Simulation summary

When the band of the Si-O stretch of OH bonded to Si (2 modes per cell) at the reacting site before the step O-Ru(C5H5)* + H2O → O-Ru(OH)* + CpH (earlier: RuCp2 binds at O-H and loses Cp as CpH) on OH-terminated α-cristobalite SiO$_{2}$(101) with 4.9 single Si-OH groups per nm² (computational cell 1.6 nm² in area) is calculated with r2SCAN+rVV10, the average length of the bonds undergoing the stretching vibration is 1.628 Å, the bond-projected interatomic force constant in Cartesian coordinates is 26.4 eV/Å² and the contribution of the assigned motion to the band is 78 %.

When Mo on Al's site in α-Al2O3 [R-3c] (net spin 0 μB at charge -3 and 1 μB at charge -4, in a metastable form at charge -3) is calculated with HISS (remark: a lower electronic state was found; an unsure charge correction), the generalised configuration coordinate offset ΔQ between the -3 and -4 charge states is 1.18 amu^½ Å and the maximum atomic displacement between charge states -3 and -4 is 0.10 Å.

When the band of the antisymmetric N-H stretch of NH2 bonded to Si (the higher in wavenumber of 2 such; one mode per cell) at the reacting site before the step N-H* + SiMe3(NMe2) → N-SiMe3* + HNMe2 on amorphous Si$_{3}$N$_{4}$ surface terminated with 4.3 NH$_{2}$ and 4.3 NH groups per nm² (computational cell 1.2 nm² in area) is calculated with GGA-PBEsol (remark: one small patch, and a learned potential made the glass), the average length of the bonds undergoing the stretching vibration is 1.022 Å.

We ran HSE on a N–H defect pair ($\mathrm{N_{B}}$–$\mathrm{H_{i}}$) in hexagonal boron nitride (at the measured lattice, charge 0, spin 1/2, about Cs symmetry, nucleus: N with 1 H at 1.00 Å and 2 B at 1.42 Å, 2.41 Å from the atom with the most spin) and found that its isotropic hyperfine parameter A$_{iso}$ of ¹⁴N is 1.69 MHz, its ¹⁴N anisotropic hyperfine constant b (A∥ = a + 2b) is 1.64 MHz, its Voronoi atomic spin population ρ is 0.021 electrons, its spin-up minus spin-down s occupation in the atom's PAW sphere is 0.001 electrons and its p contribution to the site's PAW-sphere spin magnetisation is 0.015 electrons.

When a C vacancy near the interface of SiO$_{2}$ on the polar faces of 4H-SiC (model 3) (SiC side of interface 1 between Si-face 4H-SiC(0001) and SiO$_{2}$, depth 1.2 Å, site with bonds to 4 Si) is calculated with HISS (remark: one site in one model; shallow levels aren't counted; the defect moves or rebonds away from this site), the trap charge state in equilibrium with E$_{F}$ at E$_{v}$ of 4H-SiC is 2 e and the q(E$_{F}$ = E$_{C}$), 4H-SiC is -2 e.

When dissolved Ir in V2N [P-31m] (rich limits set by the pure elements or spontaneous vacancies, ignoring other compounds) is calculated with optB86b-vdW on r2SCAN geometries (remark: the same calculation in r2SCAN missed its lab check), the equilibrium activation energy for diffusion by the V vacancy mechanism, relative to its most stable site (V-rich limit) is 5.02 eV and the equilibrium activation energy for diffusion by the V vacancy mechanism, relative to its most stable site (N-rich limit) is 3.37 eV.

We ran r2SCAN+rVV10 on a shorted metal-ferroelectric-metal structure of Pca2_1 Hf$_{0.5}$Zr$_{0.5}$O$_{2}$(001) with W(110) as top and bottom electrodes (8 cation planes thick, ordered alloy, bcc W strained to fit the film, single domain, polarization counted from cubic fluorite, with Sn in place of all the outermost cations at its top interface, at the top electrode) (remark: this method missed its lab check; an interface reacted; includes any change in the interface's bonding) and found that its change in electron Schottky barrier height on polarization reversal (P away from minus toward the electrode) is -0.08 eV and its effective screening length of the electrodes is -0.006 Å.

We ran HISS on an O vacancy with added 2 H near the interface of Al2O3 on Al0.25Ga0.75N(0001) (0.8 Å into the amorphous Al2O3 from interface 1, the Ga face, (0001), of Al0.25Ga0.75N against Al2O3) (remark: one site in one model; the same calculation in HSE06 missed its lab check) and found that its trap energy E$_{T}$ − E$_{V}$ for the +2/0 transition, with respect to the Al$_{0.25}$Ga$_{0.75}$N valence band is 2.88 eV.

We ran DD-RSH-CAM on Sb on Al's site in InAlP2 [P-4m2] and found that its trap level E$_{t}$ − E$_{v}$ (1+/2+) is 1.04 eV, its trap depth E$_{c}$ − E$_{t}$ (1+/2+) is 1.33 eV, its trap level E$_{t}$ − E$_{v}$ (0/1+) is 1.35 eV, its trap depth E$_{c}$ − E$_{t}$ (0/1+) is 1.02 eV, its trap level E$_{t}$ − E$_{v}$ (1-/0) is 2.16 eV and its trap depth E$_{c}$ − E$_{t}$ (1-/0) is 0.21 eV.

When Si substituting for Co at the coincidence interface of B20 CoSi(001) with two sheets of graphene (one antisite atom per 0.77 nm², matched at 4:15 surface cells, rotated by 15°, graphene strained by 0.8% and -3%) is calculated with r2SCAN+rVV10 (remark: not checked against measurements; an idealized interface, with no sites tried inside the graphene; r2SCAN probably overstates its magnetism; may not be fully relaxed; the host has moments that may be an artifact; the interface was relaxed in a higher electronic state), the surface segregation energy E$_{seg}$^surf relative to the antisite in bulk CoSi, antisite on the CoSi fracture surface (negative if bound) is -2.13 eV.

We ran r2SCAN on HSE06 geometries on Mg on Si's site in 3C-SiC [F-43m] (3C polytype, charge -1, spin 1/2, about C3v symmetry, nucleus: C with 4 Si at 1.88 to 1.89 Å, 2.89 Å from the atom with the most spin, mean of 3 alike) and found that its Voronoi atomic spin population ρ is 0.052 electrons.

When the gas-phase silylation reaction ReCl$_{5}$ + SiH$_{4}$ → Re(SiH$_{3}$)Cl$_{4}$ + HCl is calculated with transition-state theory with Eckart tunneling on ωB97M-V//ωB97X-D3(BJ) (remark: not checked against measurements; strong spin-orbit coupling is left out), the log10 rate constant (cm3 molecule-1 s-1, 100 °C, high-P limit) is -26.3, the log10 rate constant (cm3 molecule-1 s-1, 200 °C, high-P limit) is -23.4, the log10 rate constant (cm3 molecule-1 s-1, 300 °C, high-P limit) is -21.4 and the log10 rate constant (cm3 molecule-1 s-1, 400 °C, high-P limit) is -20.0.